Calculated properties

Q: What does r²SCAN give for a Ga atom (bonded to 4 O; 3.61 Å from the defect) at interstitial H (charge -1; as a hydroxyl; nearest metals Zn at 2.4 Å, Ga at 2.5 Å, Ga at 2.7 Å, Zn at 2.9 Å and Zn at 2.9 Å) in a-InGaZnO4 (remark: such values missed their lab check; a learned potential made the glass; it may ionize in a larger cell; metals trap two of the electrons, and in HSE06 such forms are almost never as stable as charge +1)?
A: The ⁷¹Ga QCC (C_Q) is -14.9 MHz and the asymmetry ηQ of the quadrupole coupling tensor is 0.81.